With HSE06+D3(BJ), we obtain for Bi₂Te₂Se (C2/m) an average volume per atom of 30.6 A^3/atom.